Calculated properties

At the r²SCAN level, the (100) surface of caesium metagermanate (Cs₂GeO₃) (Cmcm) shows a surface energy of 0.2 J/m2.
At the r²SCAN level, La₃Tm (Pm-3m) (remark: 4f levels left out) shows a calculated band gap of 0.0 eV.